DFT results

r²SCAN predicts that V₆W₅Ge (Immm) has a mean Bader basin volume (V) of 10.2 Å³, a mean Bader basin volume (W) of 18.7 Å³ and a mean Bader basin volume (Ge) of 17.4 Å³.
r²SCAN predicts that SrPt₂Au₄ (I4/mmm) has a mean Bader charge (Sr) of 1.47 e, a mean Bader charge (Pt) of -0.23 e and a mean Bader charge (Au) of -0.25 e.